We ran HSE06 ΔSCF on r2SCAN+rVV10 geometries on an N atom (bonded to 2 H and C, and to Si of the surface) of intact adsorbed aniline on bare β-Si3N4 (0001) surface (surface concentration Γ = 0.67 nm⁻²) (remark: its lab check passed, but had no case like this; the surface is metastable, as it has a lower form) and found that its N 1s binding energy (referenced to the vacuum level of the adsorbate-free surface, calibrated to one measured line) is 407.37 eV and its N 1s core-level shift with respect to the substrate line is 4.71 eV.